Simulation summary

At the r2SCAN+D3(BJ) level, KAuSe2 (space group P4/mbm, #127) (-3% biaxial strain in the (100) plane) shows an energy relative to the unstrained cell of 11.32 meV/atom and a mean in-plane stress, positive in tension of -2.309 GPa. At the DFT-PBEsol level, CaMg2H6 (space group P4/mmm, #123) (+2.4% biaxial strain in the (110) plane, other dimensions held) shows an energy relative to the unstrained cell of 4.735 meV/atom and a mean in-plane stress, positive in tension of 2.591 GPa. At the PET-OMAD-S (machine-learned potential) level, rock-salt CdS (space group Fm-3m, #225) (+1.5% uniaxial strain along [001]) shows an energy relative to the unstrained cell of 1.425 meV/atom and a uniaxial stress, positive in tension of 1.492 GPa. At the PET-OMAD-S (machine-learned potential) level, MgGeN2 (space group R-3m, #166) (+1% uniaxial strain along [11-20], other dimensions held) shows an energy relative to the unstrained cell of 1.338 meV/atom and a uniaxial stress, positive in tension of 4.416 GPa. At the PET-MAD-S 1.6 (machine-learned potential) level, MgZnO2 (space group R-3m) (+3.6% shear strain between [0001] and [11-20]) shows an energy relative to the unstrained cell of 2.923 meV/atom and a shear stress of 2.713 GPa. At the rVV10 level, Sn3TeSe5 (space group R3, #146) (+1.5% biaxial strain in the (0001) plane, other dimensions held) shows an energy relative to the unstrained cell of 3.936 meV/atom and a mean in-plane stress, positive in tension of 1.471 GPa. At the DFT (LDA) level, Ga2Al3P4As (space group Imm2, #44) (-2.4% biaxial strain in the (010) plane) shows an energy relative to the unstrained cell of 13.59 meV/atom and a mean in-plane stress, positive in tension of -4.446 GPa. According to HISS, Fe2Si (space group P-3m1, #164) (+1% biaxial strain in the (0001) plane) (remark: doubtful) has an energy relative to the unstrained cell of 2.773 meV/atom and a mean in-plane stress, positive in tension of 3.644 GPa. According to DFT-PBEsol, Cs2AgTaSe4 (space group Fddd) (+2% uniaxial strain along [010], other dimensions held) has an energy relative to the unstrained cell of 0.862 meV/atom and a uniaxial stress, positive in tension of 0.398 GPa. According to DFT-PBEsol, hexagonal diamond Si (-1.5% biaxial strain in the (0001) plane) has an energy relative to the unstrained cell of 6.606 meV/atom and a mean in-plane stress, positive in tension of -3.538 GPa. According to DFT-PBEsol, SnSi2 (space group I41/amd, #141) (+0.8% biaxial strain in the (110) plane) has an energy relative to the unstrained cell of 1.013 meV/atom and a mean in-plane stress, positive in tension of 0.923 GPa. According to GFN1-xTB (tight binding), zinc-blende SiGe (space group F-43m, #216) (+3.6% shear strain between [001] and [110]) has an energy relative to the unstrained cell of 4.510 meV/atom and a shear stress of 1.746 GPa. According to TM, zinc-blende MgSe (space group F-43m, #216) (+2.4% biaxial strain in the (111) plane, other dimensions held) has an energy relative to the unstrained cell of 10.37 meV/atom and a mean in-plane stress, positive in tension of 2.570 GPa. At the OFR2 level, ZnInAlS4 (space group I-4, #82) (+3% biaxial strain in the (100) plane) shows an energy relative to the unstrained cell of 6.808 meV/atom and a mean in-plane stress, positive in tension of 1.639 GPa. At the PET-OMAD-S (machine-learned potential) level, PdSn2 (space group Fm-3m, #225) (+3% uniaxial strain along [001]) shows an energy relative to the unstrained cell of 3.548 meV/atom and a uniaxial stress, positive in tension of 1.720 GPa. At the GFN1-xTB (tight binding) level, Pb2SeTe (space group R-3m, #166) (+1.5% biaxial strain in the (0001) plane) shows an energy relative to the unstrained cell of 3.154 meV/atom and a mean in-plane stress, positive in tension of 1.207 GPa. At the optB88-vdW level, rhombohedral Bi2Se3 (space group R-3m) (+2.4% uniaxial strain along [11-20], other dimensions held) shows an energy relative to the unstrained cell of 3.966 meV/atom and a uniaxial stress, positive in tension of 1.819 GPa. At the DFT (LDA) level, MgZn2O3 (space group P3m1) (+3% biaxial strain in the (0001) plane, other dimensions held) shows an energy relative to the unstrained cell of 21.28 meV/atom and a mean in-plane stress, positive in tension of 9.459 GPa. According to DFT-PBEsol, Pb2Sn2Se2STe (space group Cm) (+2% biaxial strain in the (001) plane) has an energy relative to the unstrained cell of 5.942 meV/atom and a mean in-plane stress, positive in tension of 1.624 GPa. According to DFT-PBEsol, SrCuTeF (space group P4/nmm, #129) (+2.4% uniaxial strain along [100], other dimensions held) has an energy relative to the unstrained cell of 3.994 meV/atom and a uniaxial stress, positive in tension of 2.609 GPa. At the DFT-r2SCAN level, AgSnGaF6 (space group P312, #149) (-1% biaxial strain in the (11-20) plane) shows an energy relative to the unstrained cell of -0.298 meV/atom and a mean in-plane stress, positive in tension of 0.220 GPa. According to GFN1-xTB (tight binding), GeSi2 (space group I-4m2) (-3% biaxial strain in the (001) plane, other dimensions held) has an energy relative to the unstrained cell of 25.46 meV/atom and a mean in-plane stress, positive in tension of -6.455 GPa. At the PET-MAD-S 1.6+D3(BJ) (machine-learned potential) level, MgV2O6 (space group C2/m, #12) (+0.8% biaxial strain in the (001) plane) shows an energy relative to the unstrained cell of 0.400 meV/atom and a mean in-plane stress, positive in tension of 0.678 GPa. At the optB88-vdW level, ZnCd2C3N6 (space group C2/m, #12) (+1% biaxial strain in the (010) plane) shows an energy relative to the unstrained cell of 1.617 meV/atom and a mean in-plane stress, positive in tension of 2.038 GPa. According to DFT-r2SCAN, Ge4SnSSe4 (space group R3m) (+1.5% uniaxial strain along [1-100]) has an energy relative to the unstrained cell of 0.868 meV/atom and a uniaxial stress, positive in tension of 0.764 GPa. According to PET-OMAD-S (machine-learned potential), MgCdO2 (space group R-3m, #166) (+1.6% biaxial strain in the (0001) plane) has an energy relative to the unstrained cell of 4.509 meV/atom and a mean in-plane stress, positive in tension of 3.877 GPa. At the DFT-PBEsol level, GaAl2BN4 (space group I-4, #82) (-3% biaxial strain in the (001) plane) shows an energy relative to the unstrained cell of 19.85 meV/atom and a mean in-plane stress, positive in tension of -11.53 GPa. According to DFT-r2SCAN, Al7As2Sb5 (space group R3m) (-2% uniaxial strain along [11-20]) has an energy relative to the unstrained cell of 3.253 meV/atom and a uniaxial stress, positive in tension of -1.911 GPa. At the DFT-r2SCAN level, chalcopyrite CdSnAs2 (space group I-42d, #122) (+0.8% biaxial strain in the (110) plane) shows an energy relative to the unstrained cell of 1.159 meV/atom and a mean in-plane stress, positive in tension of 0.814 GPa. According to DFT-r2SCAN, In2PAs (space group P3m1, #156) (+2.4% biaxial strain in the (0001) plane) has an energy relative to the unstrained cell of 12.57 meV/atom and a mean in-plane stress, positive in tension of 2.982 GPa. At the CHGNet 0.3.0 (machine-learned potential) level, NaZn2GaO4 (space group I-42m, #121) (+2% biaxial strain in the (110) plane) shows an energy relative to the unstrained cell of 4.109 meV/atom and a mean in-plane stress, positive in tension of 2.516 GPa. According to EAM (force field), Ta10MoW (space group C2/m, #12) (+1.5% biaxial strain in the (001) plane) has an energy relative to the unstrained cell of 7.785 meV/atom and a mean in-plane stress, positive in tension of 4.674 GPa.